Calculated properties

BaCaZn$_2$Si$_2$ [P$\bar{3}$m1]
functional: HSE06
calculated bandgap: 0.00 eV

SnGe$_4$S$_2$Te$_3$ [Cm]
functional: SevenNet-0 (machine-learned potential)
remark: doubtful: it relaxed to a cell whose proportions differ from the given one's by over 8%
ΔE$_f$: -0.19 eV/atom

InAl$_2$P$_3$ [I$\bar{4}$m2], +2% (001) biaxial strain
functional: MS-B86bl
strain energy per atom: 6.481 meV/atom
average in-plane stress (tensile positive): 2.308 GPa

Pb$_2$HgSnS$_4$ [Pmm2]
functional: r²SCAN
mean atomic volume: 24.7 Å^3/atom

PtCu$_3$ [Cmmm], with the lattice vectors of PtPd$_3$
functional: HSE06
average DOS within approximately ±0.2 eV of the Fermi level: 0.278 states/eV per atom
average Fermi velocity: 8.810 10⁵ m/s

PtNiTe4 [P2/m]
functional: LDA (VWN)
average DOS within approximately ±0.2 eV of the Fermi level: 0.500 states/eV per atom

NaSe [R3m]
functional: evGW0@r2SCAN
calculated smallest direct gap: 2.401 eV

VMo$_3$ [Fm$\bar{3}$m]
functional: r2SCAN+rVV10
ΔE$_f$: -0.11 eV/atom

CaAuZn$_2$Sn [Fmm2]
functional: N12
calculated bandgap: 0.00 eV

CsKAg$_2$O$_4$ [C2], -3% (001) biaxial strain, out-of-plane dimension fixed
functional: r²SCAN
strain energy per atom: 6.822 meV/atom
average in-plane stress (tensile positive): -1.750 GPa

K$_2$TeCl$_4$ [I4/mmm]
functional: BEEF-vdW
ΔE$_f$: -1.47 eV/atom

LaIn [Cmcm]
functional: r²SCAN
cell length a: 4.862 Å
lattice parameter b: 11.96 Å
unit-cell parameter c: 4.584 Å
density: 6.321 g/cm3
mean distance to the closest neighbouring atom: 3.181 Å

Mg$_4$Si$_3$GeN$_8$ [P1], +2.4% strain along the [010] axis, no transverse cell relaxation
functional: PBEsol
total (electronic + ionic) dielectric constant: 9.2

NbRh [P4/mmm], shear strain of +2.4% between the [100] and [001] directions
functional: HISS
remark: without LO-TO splitting
top zone-centre optical mode: 232 cm-1

TaMnRh2 [P4/mmm]
functional: PBEsol
average DOS within approximately ±0.2 eV of the Fermi level: 0.806 states/eV per atom
average Fermi velocity: 4.360 10⁵ m/s
spin polarization near E$_F$: -25.69 %
Voigt–Reuss–Hill shear modulus: 120.8 GPa
Young's modulus E in the Hill approximation: 310.1 GPa
C11: 318.2 GPa

Sn$_4$PbGeS$_2$Te$_4$ [Cm]
functional: PBEsol
bulk elastic modulus: 38 GPa